Calculated properties

MS2 predicts that a (100) film of RbAuS (about 10 Å thick, with Tl for the outermost Au) has a CBM depth below vacuum of 4.4 eV.

PBE+D3 gives a freestanding sheet of AlIn<sub>4</sub>GaSe<sub>6</sub> (remark: doubtful) a CBM depth below vacuum of 4.2 eV.